Calculated properties

According to r2SCAN meta-GGA, the (110) Ti₂PoO₆ surface (P1̄) has an E_vac − E_VBM of 6.91 eV.